First-principles data

BiInH6 (P4/mmm), P4/mmm order with 33% unlike pairs | PBEsol | mass per unit volume: 4.275 g/cm^3 | average nearest-neighbor distance: 1.973 Å
rhombohedral Na6PBi (R-3m), (0001)-plane biaxial strain: +1.2% | HSE06 | calculated E_g^dir: 0.458 eV